ωB97X-D3(BJ) run on gas-phase oxidative addition of SiH2Cl2 to Ru(CH2CHCH2)2 to form Ru(CH2CHCH2)2(SiH2Cl)Cl finished: transition-state entropy at 298 K and 1 bar (relative to the separated reactants, singlet path, step 2 of 2) = -198.0 J/(mol K), zero-point contribution to the transition-state enthalpy (relative to the separated reactants, singlet path, step 2 of 2) = 11.3 kJ/mol